Calculated properties

[r²SCAN] AgNiRhF6 [P42nm]: magnetization M = 0.2 μB/atom